Calculated properties

With r²SCAN+rVV10, we obtain for an isolated slab with 6 metal-atom layers built from bulk Fm-3m ZrO₂ in the (100) orientation (after adsorption of 2 H₂O per 26 Å² on each of the two surfaces) (remark: not checked against measurements; the film left that phase as it relaxed, and what it became depends on the search) an excess energy per surface area (mean of both faces, relative to the crystal and free H2O at 0 K) of -0.440 J/m² and an energy relative to the bulk monoclinic (P21/c) phase and free H2O at 0 K of 20.0 meV per cation.
Calculations on Ga-doped polar orthorhombic ZrO₂ (Pca2₁) with Ga on 6.25% of cation sites and charge-compensating vacancies on 1.56% of O sites ((111) film, +2% biaxial strain, Zr₃₀Ga₂O₆₃ SQS cell, homogeneous polarization switching via Pbcm with O crossing the cation planes) with r²SCAN+rVV10 (remark: this method missed its lab check; real films switch at far lower fields) yield an intrinsic coercive field from the path's steepest slope (forward) of 13.5 MV/cm and an intrinsic coercive field from the path's steepest slope (backward) of 14.7 MV/cm.
With RPBE//rev-vdW-DF2, we obtain for the reaction Rh(Me-amd)(CO)2* → Rh(CO)2* + Me-amd* on Rh(111) precovered with 7.6 CO per nm² (1.57 nm² cell, Me-amd: N,N'-dimethylacetamidinate) (remark: it binds differently on the clean surface) an energy of the transition state less that on the clean surface, both relative to the gas of 2.08 eV.
With harmonic transition-state theory on r²SCAN+rVV10//rev-vdW-DF2, we obtain for the reaction HCOOH* → HCO* + OH* on Ir(111) precovered with 1.9 hfac per nm² (1.61 nm² cell, hfac: hexafluoroacetylacetonate) (remark: the same calculation in rev-vdW-DF2 missed its lab check on clean surfaces' barriers; the layer rearranges into a higher form than its reference, and a lower one may exist) a log10 of the backward rate constant in s⁻¹ (300 °C, per site at unit coverages) of 9.1.
Calculations on interstitial O₂ in an amorphous In–Ga–Zn oxide with atomic ratio In:Ga:Zn = 2:1:1 (located by a void, where at net charge 0 it sits as triplet molecular O₂, one end forming a 2.56 Å In–O bond and the other O free of metal bonds, electron chemical potential at the CBM, referred to gaseous O₂) with HISS (remark: a learned potential made the glass; not checked against measurements, and a related check on crystals missed; without dispersion; one site in one model) yield a formation energy (charge 0) of 1.05 eV, a formation energy (charge -1) of -0.25 eV and a formation energy (charge -2) of -1.10 eV.
With PBE0-D3(BJ)//ωB97X-D3(BJ), we obtain for the gas-phase dissociative electron attachment e⁻ + TeH(NHtBu) → TeH⁻ + NHtBu (remark: not checked against measurements) a thermochemical threshold energy at 0 K of -0.09 eV.
Calculations on a lutetium–vacancy defect pair (Lu_{Hf}–V_{O}) in m-HfO₂ (O site, CN = 3 (Hf), d_avg = 2.08 Å, M = 0 μB (q = +1), 1 μB (q = 0), metastable at q = 0) with DD-r²SCAN (remark: such values missed their lab check) yield a vertical emission energy if radiative (electron capture at charge +1) of 0.83 eV and a vertical photoionization energy (electron release from charge 0) of 3.55 eV.
With optB88-vdW//rev-vdW-DF2, we obtain for AlCl3 adsorbed on Al/Ni-terminated NiAl(110) precovered with 1.2 iPr-dad per nm² (1.64 nm² cell, iPr-dad: 1,4-diisopropyl-1,4-diazabutadiene) (remark: the same calculation in rev-vdW-DF2 missed its lab check on clean surfaces; the clean surface's cell may differ in width) a change in adsorption energy from the clean surface (positive if weaker) of -0.48 eV.